Computed values

harmonic transition-state theory on rev-vdW-DF2 gives RhO(CH2CHCHCH2)(ads) → RhO(ads) + CH2CHCHCH2(ads) on Rh(100) (remark: this method missed its lab check on barriers) a log10(k_f/s⁻¹) at 200 °C of 8.6, a log10(k_f/s⁻¹) at 300 °C of 9.3, a log10(k_f/s⁻¹) at 400 °C of 9.9 and a log10 of the reverse rate constant in s⁻¹ at 300 °C, per site at unit coverages of 9.1.
harmonic transition-state theory on r2SCAN+rVV10//rev-vdW-DF2 gives the reaction chd* → cyclo[CH2CHCHCHCHCH]* + H* on Ru(0001) precovered with 2.9 tmm per nm² (1.02 nm² cell, chd: 1,3-cyclohexadiene, tmm: trimethylenemethane) (remark: the same calculation in rev-vdW-DF2 missed its lab check on clean surfaces' barriers; may be too fast, as any rise to the separated fragments isn't counted) a log10(k_f/s⁻¹) at 200 °C of 6.1, a log10(k_f/s⁻¹) at 300 °C of 6.7, a log10(k_f/s⁻¹) at 400 °C of 7.1 and a log10(s_r) at 300 °C, with s_r the reactive sticking coefficient without blocking by the layer of -5.6.
harmonic transition-state theory on rev-vdW-DF2 gives the reaction CHCHCCHCO* → CHCHCCH* + CO* on Ir(100) (remark: this method missed its lab check on barriers) a log10(k_f/s⁻¹) at 200 °C of 9.8, a log10(k_f/s⁻¹) at 300 °C of 10.4, a log10(k_f/s⁻¹) at 400 °C of 10.8 and a log10 of the reverse rate constant in s⁻¹ at 300 °C, per site at unit coverages of 0.7.
harmonic transition-state theory on RPBE//rev-vdW-DF2 predicts that the reaction AlHF* → AlF* + H* on Al-terminated D023-ZrAl3(110) has a log10(k_f/s⁻¹) at 200 °C of 11.1, a log10(k_f/s⁻¹) at 300 °C of 11.6, a log10(k_f/s⁻¹) at 400 °C of 11.9 and a log10 of the reverse rate constant in s⁻¹ at 300 °C, per site at unit coverages of 11.8.
harmonic transition-state theory on RPBE//rev-vdW-DF2 predicts that the reaction AlH(CH3)2* → AlH(CH3)* + CH3* on Al-terminated Al3Ta(110) precovered with 8.6 CH3O per nm² (1.4 nm² surface supercell) (remark: the surface itself rearranges; the layer rearranges into a higher form than its reference, and a lower one may exist; an adsorbed state may be short-lived; the layer has a lower arrangement that the search missed; only an estimate, as no saddle converged; the reactant is unbound in this method, so this means little) has a log10(k_f/s⁻¹) at 200 °C of -7.6, a log10(k_f/s⁻¹) at 300 °C of -4.3 and a log10(k_f/s⁻¹) at 400 °C of -1.9.
harmonic transition-state theory on r2SCAN+rVV10//rev-vdW-DF2 gives SiH(CH3)3* dissociation to Si(CH3)3* + H* on Br/Mo(110) with 5.3 Br atoms/nm² (1.12 nm² surface supercell) (remark: the same calculation in rev-vdW-DF2 missed its lab check on clean surfaces' barriers; the layer rearranges into a higher form than its reference, and a lower one may exist; may be too fast, as any rise to the separated fragments isn't counted) a log10(k_f/s⁻¹) at 200 °C of 11.1, a log10(k_f/s⁻¹) at 300 °C of 11.2 and a log10(k_f/s⁻¹) at 400 °C of 11.3.
harmonic transition-state theory on RPBE//rev-vdW-DF2 gives the reaction Hf(NH3)F* → Hf(NH3)* + F* on Hf/N-terminated HfN(100) a log10(k_f/s⁻¹) at 200 °C of 1.0, a log10(k_f/s⁻¹) at 300 °C of 2.9, a log10(k_f/s⁻¹) at 400 °C of 4.3 and a log10 of the reverse rate constant in s⁻¹ at 300 °C, per site at unit coverages of 5.9.
harmonic transition-state theory on optB88-vdW//rev-vdW-DF2 predicts that the surface reaction CH3C(CH3)N* → CH3C(CH2)N* + H* over η2-CuAl(001) (Al/Cu termination, b < c < a setting) (remark: the same calculation in rev-vdW-DF2 missed its lab check on barriers) has a log10(k_f/s⁻¹) at 200 °C of 2.2, a log10(k_f/s⁻¹) at 300 °C of 3.9, a log10(k_f/s⁻¹) at 400 °C of 5.0 and a log10 of the reverse rate constant in s⁻¹ at 300 °C, per site at unit coverages of 3.3.
harmonic transition-state theory on rev-vdW-DF2 gives the reaction AlH(CH3)2* → AlH(CH3)* + CH3* on Al-terminated RuAl(100) precovered with 1.9 tmm per nm² (1.07 nm² cell, tmm: trimethylenemethane) (remark: this method missed its lab check on clean surfaces' barriers) a log10(k_f/s⁻¹) at 200 °C of 1.4, a log10(k_f/s⁻¹) at 300 °C of 3.4, a log10(k_f/s⁻¹) at 400 °C of 4.8, a log10 of the reverse rate constant in s⁻¹ at 300 °C, per site at unit coverages of 6.5 and a log10(s_r) at 300 °C, with s_r the reactive sticking coefficient without blocking by the layer of 0.0.
harmonic transition-state theory on rev-vdW-DF2 gives the dissociation of adsorbed SiBr2N(CH3)2 to adsorbed N(CH3)2 and SiBr2 on Sc/Si-terminated ScSi(010) (c < a < b setting) (remark: this method missed its lab check on barriers; only an estimate, as no saddle converged; further bonds break past the saddle) a log10(k_f/s⁻¹) at 200 °C of 6.9, a log10(k_f/s⁻¹) at 300 °C of 8.0, a log10(k_f/s⁻¹) at 400 °C of 8.8 and a log10 of the reverse rate constant in s⁻¹ at 300 °C, per site at unit coverages of 1.4.
harmonic transition-state theory on RPBE//rev-vdW-DF2 predicts that the surface step Si3H8* → SiH3SiH2* + SiH3* on Si-terminated tetragonal WSi2(112) with a preadsorbed N(CH3)2 coverage of 4.0 nm⁻² (1.24 nm² surface supercell) (remark: the reactant is unbound in this method, so this means little) has a log10(k_f/s⁻¹) at 200 °C of -23.2, a log10(k_f/s⁻¹) at 300 °C of -17.3 and a log10(k_f/s⁻¹) at 400 °C of -13.2.
harmonic transition-state theory on r2SCAN+rVV10//rev-vdW-DF2 gives the reaction Cu(hfac)* → Cu* + hfac* on Al/Cu-terminated θ-CuAl2(101) (hfac: hexafluoroacetylacetonate) (remark: the same calculation in rev-vdW-DF2 missed its lab check on barriers; the saddle has no imaginary mode on a rigid slab; the surface itself rearranges; the barrier may be far too high, as the path may not begin at the reactant's lowest pose) a log10(k_f/s⁻¹) at 200 °C of 4.1, a log10(k_f/s⁻¹) at 300 °C of 5.8 and a log10(k_f/s⁻¹) at 400 °C of 6.9.
harmonic transition-state theory on r2SCAN+rVV10//rev-vdW-DF2 gives the SiH3Cl* → SiH3* + Cl* step on Si-terminated CoSi2(111) at a CO precoverage of 3.6 nm⁻² (1.12 nm² surface supercell) (remark: the same calculation in rev-vdW-DF2 missed its lab check on clean surfaces' barriers) a log10(k_f/s⁻¹) at 200 °C of 3.0, a log10(k_f/s⁻¹) at 300 °C of 4.4, a log10(k_f/s⁻¹) at 400 °C of 5.5, a log10 of the reverse rate constant in s⁻¹ at 300 °C, per site at unit coverages of 0.7 and a log10(s_r) at 300 °C, with s_r the reactive sticking coefficient without blocking by the layer of -7.6.
harmonic transition-state theory on rev-vdW-DF2 predicts that the reaction SiH3Cl* → SiH2Cl* + H* on Si-terminated tetragonal MoSi2(112) precovered with 6.5 Br per nm² (1.24 nm² cell) (remark: this method missed its lab check on clean surfaces' barriers; the surface itself rearranges; the layer has a lower arrangement that the search missed; the barrier may be too high, as the path starts above the reactants' lowest state; the layer rearranges into a higher form than its reference, and a lower one may exist) has a log10(k_f/s⁻¹) at 200 °C of 1.5, a log10(k_f/s⁻¹) at 300 °C of 3.3 and a log10(k_f/s⁻¹) at 400 °C of 4.5.
harmonic transition-state theory on RPBE//rev-vdW-DF2 gives the reaction Si3H8* → SiH3SiH2* + SiH3* on Si-terminated PtSi(011) (axes b < a < c) precovered with 3.8 CH3 per nm² (1.58 nm² cell) (remark: the reactant is unbound in this method, so this means little) a log10(k_f/s⁻¹) at 200 °C of 2.1, a log10(k_f/s⁻¹) at 300 °C of 3.8 and a log10(k_f/s⁻¹) at 400 °C of 4.9.